First-principles data

compound & system & method & remark & result \\
\hline
gas-phase dissociative electron attachment e⁻ + Ga(OMe) → Ga⁻ + OCH3 & - & r²SCAN-D4//ωB97X-D3(BJ) & not checked against measurements; an atom's spin-orbit lowering may be too small & thermochemical threshold energy at 0 K 3.53 eV \\
bare amorphous InGaZnO4 & surface O atom (bonded to Ga, and to C of the adsorbate; 0.2 Å above the adsorbate-free surface's top heavy atom) beside intact adsorbed CO, coverage 0.86 per nm² & r²SCAN+rVV10 & one small patch, and a learned potential made the glass; a bond of the surface opens & bond length O-Ga 1.83 Å; bond length O-C (to the adsorbate) 1.34 Å \\